DFT results

ZrTaWSi$_6$ in P2 by PBEsol → d$_{min}$(W–first shell) 2.565 Å, longest center-to-vertex distance in the W coordination polyhedron 2.822 Å
HfWO4 in P21 by r2SCAN → d$_{min}$(W–first shell) 2.025 Å, longest center-to-vertex distance in the W coordination polyhedron 2.156 Å
ordered W$_{0.125}$Mo$_{0.875}$ in P2/m by LDA → d$_{min}$(W–first shell) 2.700 Å, longest center-to-vertex distance in the W coordination polyhedron 2.707 Å
ordered W$_{0.5}$Mo$_{0.5}$Te$_2$ in Cm by rev-vdW-DF2 → d$_{min}$(W–first shell) 2.732 Å, longest center-to-vertex distance in the W coordination polyhedron 2.737 Å
SnWO$_5$ in Pm by PBE → d$_{min}$(W–first shell) 1.807 Å, longest center-to-vertex distance in the W coordination polyhedron 2.074 Å
TaMo$_2$WAs$_6$ in Cm by PBEsol → d$_{min}$(W–first shell) 2.514 Å, longest center-to-vertex distance in the W coordination polyhedron 2.561 Å
ordered W$_{0.25}$Mo$_{0.75}$S$_{1.5}$Se$_{0.5}$ in Cm by r²SCAN+D3(BJ) → d$_{min}$(W–first shell) 2.398 Å, longest center-to-vertex distance in the W coordination polyhedron 2.527 Å
HfWO5 in Pm by PBE → d$_{min}$(W–first shell) 1.802 Å, longest center-to-vertex distance in the W coordination polyhedron 2.110 Å
WSSe in Cm by PBE+D3(BJ) → d$_{min}$(W–first shell) 2.404 Å, longest center-to-vertex distance in the W coordination polyhedron 2.539 Å
Re$_2$WTiTe$_8$ in Pm by PBE+D3(BJ) → d$_{min}$(W–first shell) 2.689 Å, longest center-to-vertex distance in the W coordination polyhedron 2.895 Å
TaWCN in Cm by PBEsol → d$_{min}$(W–first shell) 2.175 Å, longest center-to-vertex distance in the W coordination polyhedron 2.249 Å
WMoS3Se in Cm by r²SCAN+D3(BJ) → d$_{min}$(W–first shell) 2.397 Å, longest center-to-vertex distance in the W coordination polyhedron 2.524 Å
Mo2WTiSe6Te2 in Cm by PBE+D3(BJ) → d$_{min}$(W–first shell) 2.530 Å, longest center-to-vertex distance in the W coordination polyhedron 2.739 Å
Hf2WTiO8 in Pm by PBEsol → d$_{min}$(W–first shell) 1.898 Å, longest center-to-vertex distance in the W coordination polyhedron 2.044 Å
ordered W$_{0.25}$Mo$_{0.75}$O$_3$ in Pm by rVV10 → d$_{min}$(W–first shell) 1.710 Å, longest center-to-vertex distance in the W coordination polyhedron 2.115 Å
ordered W$_{0.25}$Mo$_{0.75}$N in P2/m by PBE → d$_{min}$(W–first shell) 2.170 Å, longest center-to-vertex distance in the W coordination polyhedron 2.172 Å